DFT results

## CsMgBr3 in P63/mmc
r2SCAN+rVV10 results
E<sub>f</sub>: -1.91 eV atom⁻¹